Computed values

compound, space group, functional, formation energy [eV per atom]
Hg3O2Cl2, P21/c, r2SCAN+D4, -0.62
F3LiNi, "P1, triclinic", r2SCAN+rVV10, -2.62
GeSeV6, "Pm-3, cubic", DFT (PBE), -0.33
Co2K2O5, "Aea2, orthorhombic", r2SCAN+U, -1.18
ZrNb2N4, P4/mmm, DFT (r2SCAN), -1.27
HfNNaO, "R-3m, rhombohedral", DFT (r2SCAN), -2.21
NbVB4, P6/mmm, DFT (r2SCAN), -0.75
KLiMg2P2, P4/nmm, r2SCANh, -0.85